Simulation summary

amorphous InGaZnO4 quenched at 270 K/ps, O atom (bonded to 1 In and 2 Ga; 3.15 Å from the defect) at an O vacancy (charge +2; the missing O was bonded to 1 In, 1 Ga and 1 Zn; nearest metals Ga at 1.7 Å, Zn at 2.4 Å, In at 2.9 Å, Zn at 3.1 Å and In at 3.6 Å); r2SCAN (remark: such values missed their lab check; a learned potential made the glass; the structure isn't a minimum in HSE06); ¹⁷O NMR quadrupolar coupling parameter C_Q: 5.40 MHz; EFG asymmetry parameter η: 0.29